Simulation summary

monoclinic SrAu2SnSe2S2 in C2, No. 5 by PBEsol => hole conductivity effective mass (directional harmonic mean) 0.557 mₑ
monoclinic Rb4Al2InGa3 in Cm, No. 8 by r2SCAN (remark: doubtful: the gap is so narrow that the bands may be inverted) => hole conductivity effective mass (directional harmonic mean) 1.061 mₑ
WMo2S6 in Cm, sheet, 4 layers by r2SCAN+D3(BJ)+SOC => hole conductivity effective mass (directional harmonic mean) 0.834 mₑ
monoclinic barium pyrovanadate in C2/m, No. 12 by PBEsol => hole conductivity effective mass (directional harmonic mean) 2.725 mₑ
tetragonal LuSbO4 in P4/nbm, No. 125 by PBEsol => hole conductivity effective mass (directional harmonic mean) 2.290 mₑ, highest zone-center phonon frequency of the computed cell 730.5 1/cm
tetragonal BaPbCu4O4 in I-4m2, No. 119 by r2SCAN (remark: doubtful) => hole conductivity effective mass (directional harmonic mean) 2.531 mₑ
monoclinic Ba2Ca2Cd2AsPBi2 in Cm, No. 8 by GLLB-SC => hole conductivity effective mass (directional harmonic mean) 0.150 mₑ
Ga2S3 in Cmc21, sheet, 1 layer by rVV10 => hole conductivity effective mass (directional harmonic mean) 0.777 mₑ
CsClF in I4/mmm by vdW-DF2 (remark: doubtful) => hole conductivity effective mass (directional harmonic mean) 5.334 mₑ
monoclinic Y4N2STeSe in Cm, No. 8 by r2SCAN (remark: doubtful) => hole conductivity effective mass (directional harmonic mean) 0.466 mₑ
orthorhombic Hg2Zn3Se4Te in Imm2, No. 44 by r2SCAN (remark: doubtful: the gap is so narrow that the bands may be inverted) => hole conductivity effective mass (directional harmonic mean) 0.091 mₑ
monoclinic BaSrSH2 in C2/m, No. 12 by WC => hole conductivity effective mass (directional harmonic mean) 0.564 mₑ, G_VRH 25.13 GPa, polycrystalline Young's modulus (Hill) 62.96 GPa, highest zone-center phonon frequency of the computed cell 848.3 1/cm, excess enthalpy over a mechanical mixture of P-3m1 Ba2SH2 and P-3m1 Sr2SH2 10.59 meV atom⁻¹, isotropic Poisson ratio (VRH) 0.253
monoclinic NaBi2NbO6 in P21/c, No. 14 by PBEsol (remark: doubtful) => hole conductivity effective mass (directional harmonic mean) 0.806 mₑ
monoclinic Sn3Pb3O8 in Pm, No. 6 by mTASK => hole conductivity effective mass (directional harmonic mean) 1.086 mₑ
orthorhombic HgP2 in Pna21, No. 33 by GAM => hole conductivity effective mass (directional harmonic mean) 0.474 mₑ
orthorhombic LiZnCl3 in Cmc21, No. 36, sheet, 3L by r2SCAN+D3(BJ) => hole conductivity effective mass (directional harmonic mean) 4.617 mₑ